First-principles data

When monoclinic Ag$_{6}$AsPS$_{8}$ in No. 6 (uniaxial strain ε = -2.4% along [100]) is calculated with HSE06, the d$_{max}$ from S to its first coordination shell is 2.598 Å and the average lateral strain is 0.775 %. We ran WC on Ca6InGaO2 in Fm-3m (at 4 GPa) and found that its average DOS within approximately ±0.2 eV of the Fermi level is 0.747 states/eV per atom. We ran LDA on monoclinic ordered MgZr$_{0.5}$Ti$_{0.5}$O$_{3}$ in No. 12 and found that its m$_{h}$* (harmonic average over directions) is 1.055 m_0. We ran TASK on trigonal CaH$_{6}$LaNa in No. 143 (remark: doubtful) and found that its m$_{h}$* (harmonic average over directions) is 1.911 m_0. We ran PET-OMAD-S+D3(BJ) (machine-learned potential) on rhombohedral S$_{6}$SeZn$_{7}$ in No. 160 and found that its formation energy is -0.83 eV per atom. When Ca2Cu3 in Immm is calculated with BEEF-vdW (remark: doubtful: it includes the strain energy of another functional's geometry), the formation energy is -0.14 eV per atom. When tetragonal AlBaMg in No. 139 is calculated with PBEsol, the volume is 30.8 Å^3/atom. When rhombohedral PS$_{3}$Tl$_{3}$ in No. 160 is calculated with PET-OMat-S (machine-learned potential), the elastic stiffness c44 is 3.29 GPa, the Poisson's ratio ν$_{H}$ in the Hill approximation is 0.351, the polycrystalline P-wave velocity is 1.794 km s⁻¹, the v$_{t}$ (polycrystal) is 0.860 km s⁻¹ and the θ$_{D}$^el is 94.70 K. When Ga5Al2As4Sb3 in R3m is calculated with r2SCAN, the min. optical phonon freq. at Γ (imag. as negative) is 31.89 1/cm. We ran HSE06 on ScInAl2N4 in P2/m (at 4 GPa) and found that its computed bandgap is 3.07 eV. We ran PBEsol on Pd5Hg in C2/m and found that its average DOS within approximately ±0.4 eV of the Fermi level is 1.252 states/eV per atom and its highest phonon frequency at q = 0 for the cell used in the calculation is 213.4 1/cm. When hexagonal LaTi$_{3}$ in No. 187 is calculated with HSEsol, the average DOS within approximately ±0.2 eV of the Fermi level is 0.797 states/eV per atom. We ran SevenNet-l3i5 (machine-learned potential) on tetragonal dititanium oxide (Ti$_{2}$O) in No. 136 and found that its formation energy is -1.78 eV per atom. We ran PBEsol on tetragonal Br$_{5}$ClCs$_{2}$Li$_{4}$ in No. 121 (strained +2.4% in shear between [100] and [001]) (remark: without LO-TO splitting) and found that its maximum zone-center phonon frequency (no LO-TO splitting) is 377 1/cm. We ran MACE-MPA-0 (machine-learned potential) on tetragonal potassium wolframate (K$_{2}$WO$_{4}$) in No. 121 and found that its VRH shear modulus G is 2.93 GPa, its polycrystalline Young's modulus (Hill) is 8.40 GPa, its elastic stiffness c11 is 30.12 GPa, its elastic stiffness c12 is 17.30 GPa, its elastic stiffness c13 is 17.98 GPa and its elastic stiffness c33 is 21.96 GPa. We ran HISS on tetragonal Si$_{4}$TaZr$_{5}$ in No. 83 and found that its computed bandgap is 0.00 eV.